We ran PBE0@PBE on Na3YBr6 [Fm-3m] (at 2 GPa) and found that its theoretical minimum direct band gap is 4.953 eV.
We ran LDA on RhRu [#166] and found that its DOS within ~0.2 eV of EF is 0.994 states/eV per atom and its ⟨vF⟩ is 6.274 10⁵ m/s.
When AlGaNAs [#160] (biaxially strained by +1.5% in the (0001) plane) is calculated with LDA (VWN), the DOS within ~0.2 eV of EF is 0.131 states/eV per atom.
When V2AgLaO6 [#123] (pressure: 8 GPa) is calculated with PBE, the DOS within ~0.2 eV of EF is 0.340 states/eV per atom and the largest single-site spin moment (m_max) is 0.617 μB.
We ran SCAN on W2ReO9 [#164] (-3% [11-20] uniaxial strain) and found that its V/N is 13.4 Å³/atom.
When CoPd2Au2Cu [Pm] (+1% biaxial strain in the (001) plane) is calculated with PBEsol, the DOS within ~0.2 eV of EF is 1.002 states/eV per atom, the spin polarization around the Fermi energy is -65.22 % and the largest single-site spin moment (m_max) is 2.008 μB.
We ran PET-OMat-S (machine-learned potential) on SbSe3 [#123] (+1.8% shear deformation between [001] and [100]) and found that its lowest optical-branch frequency at the BZ center (negative for an imaginary mode) is 36.60 cm-1.
We ran PBE+U on MoNi2Ba3O9 [#194] and found that its formation energy is -2.25 eV per atom.
We ran rev-vdW-DF2 on Ge2As2Te5 [P-3m1] (-3% biaxial strain in the (0001) plane) and found that its V/N is 26.9 Å³/atom.
When Zr5Hf2N7 [#12] (biaxially strained by +2.4% in the (010) plane) is calculated with PBEsol, the lattice parameter a is 10.91 Å, the unit-cell parameter b is 3.153 Å, the cell parameter along the c axis is 9.846 Å, the crystallographic density Dx is 8.979 g/cc, the average nearest-neighbor distance is 2.263 Å and the shortest N–X distance (X in the first shell) is 2.235 Å.
We ran MACE-MPA-0 (machine-learned potential) on MnCoFe2 [#123] (remark: without LO-TO splitting) and found that its highest optical phonon frequency at Γ is 221 cm-1.
We ran MACE-MPA-0+D3(BJ) (machine-learned potential) on ordered Sc0.5In0.25Al0.25N [#10] (remark: without LO-TO splitting) and found that its highest optical phonon frequency at Γ is 638 cm-1.
We ran PBE+D3(BJ) on ZnMg2Cl6 [#12] (biaxially strained by +1% in the (100) plane) and found that its lattice parameter a is 6.202 Å, its unit-cell parameter b is 10.88 Å, its cell parameter along the c axis is 6.265 Å, its crystallographic density Dx is 2.728 g/cc, its average nearest-neighbor distance is 2.482 Å and its shortest Mg–X distance (X in the first shell) is 2.493 Å.
When TaCo15Al4 [P4/mmm] is calculated with PBE, the largest single-site spin moment (m_max) is 1.690 μB.
We ran GLLB-SC on calcite-type zinc(II) carbonate (biaxially strained by +1% in the (0001) plane) and found that its hole effective mass mh* harmonically averaged over directions is 1.867 m₀.
We ran vdW-DF2 on ScAuO2 [#123] and found that its DOS within ~0.2 eV of EF is 0.566 states/eV per atom and its ⟨vF⟩ is 2.566 10⁵ m/s.
When ordered NiGe0.125Si0.875 [#6] (+1.2% [001] uniaxial strain) is calculated with PBE, the V/N is 12.5 Å³/atom.
We ran GFN1-xTB (tight binding) on Si5C4Sn [R3m] (at 20 GPa) and found that its DOS within ~0.2 eV of EF is 0.271 states/eV per atom.
When ordered Ta1.5Nb1.5Sn [#25] (-2% [100] uniaxial strain) is calculated with PBEsol, the DOS within ~0.2 eV of EF is 1.064 states/eV per atom, the E(ε) − E(0) is 6.163 meV atom⁻¹ and the axial stress under uniaxial loading (tensile positive) is -5.791 GPa.
When Ni3PtSi4 [#6] (biaxially strained by -2.4% in the (001) plane) is calculated with PET-OMat-S (machine-learned potential), the V/N is 12.7 Å³/atom.
We ran LDA on MnAgK2F6 [#225] (lattice fixed to that of Rb2AgMnF6) and found that its DOS within ~0.2 eV of EF is 0.197 states/eV per atom, its spin polarization around the Fermi energy is 100 % and its largest single-site spin moment (m_max) is 3.962 μB.
We ran MACE-MPA-0 (machine-learned potential) on Ir3Mn3La2Ge4 [#10] and found that its isotropic shear modulus μ (Hill approximation) is 57.28 GPa and its isotropic Young's modulus in the Voigt–Reuss–Hill (VRH) scheme is 146.9 GPa.
We ran PBEsol on ordered Ge0.75Si0.25O2 [#148] (biaxially strained by -2.4% in the (0001) plane) and found that its V/N is 8.1 Å³/atom.
We ran PBE+D4 on Li4NaF5 [I4/mmm] (+2.25% shear strain between [001] and [100]) and found that its hole effective mass mh* harmonically averaged over directions is 2.333 m₀.
When PtVSSe3 [#156] is calculated with PBE+D3(BJ), the V/N is 19.3 Å³/atom.
When a sheet of NiMnP2S6 is calculated with PBE, the magnetic moment is 0.70 μB/atom.
We ran PBE on ordered CaZnS1.5Se0.5 [#156] and found that its theoretical band gap is 1.57 eV.
When NiCrAs6P2 [#163] is calculated with PBE, the formation energy is -0.08 eV per atom.
When copper thiogallate (CuGaS2) [#123] (-2.4% [001] uniaxial strain) is calculated with PBEsol+D3, the DOS within ~0.2 eV of EF is 0.365 states/eV per atom and the ⟨vF⟩ is 7.053 10⁵ m/s.
We ran WC on lanthanum yttriate (LaYO3) [#156] (+2.25% (10-10) biaxial strain, out-of-plane dimension fixed) and found that its E(ε) − E(0) is 12.24 meV atom⁻¹ and its avg. in-plane stress (+ = tension) is 5.603 GPa.
We ran LDA on MoW2TaSe8 [#25] (remark: doubtful) and found that its DOS within ~0.4 eV of EF is 0.261 states/eV per atom.
We ran SevenNet-l3i5 (machine-learned potential) on barium carbonate (BaCO3) [#194] and found that its ΔE (vs. Pnma phase) is 95.55 meV atom⁻¹.